Q: What does r²SCAN give for OsTcTe4 (space group P21/c)?
A: The mass density is 9.63 g/cm3, the decomposition energy (negative if stable) is 107 meV per atom, the E_coh is 4.03 eV atom⁻¹ and the D(EF) is 0.08 per eV per atom.

Q: What does r²SCAN give for Mn₃CrSe₆ (space group R-3)?
A: The maximum atomic magnetic moment μ_max is 4.07 Bohr magnetons, the spontaneous magnetization is 0.83 T, the absolute DOS spin polarization at EF is 100 % and the energy of the lowest non-ferromagnetic order relative to the ferromagnetic state is 55 meV per magnetic atom.

Task: estimate the r²SCAN result for V₂GaSn (space group P4/nmm).
Answer: mass density 7.21 g/cm3, decomposition energy (negative if stable) 152 meV per atom, E_coh 3.92 eV atom⁻¹ and D(EF) 0.35 per eV per atom

Task: estimate the r²SCAN result for Cu₂Mo₂O₅ (space group Pmma).
Answer: formation enthalpy -1.55 eV atom⁻¹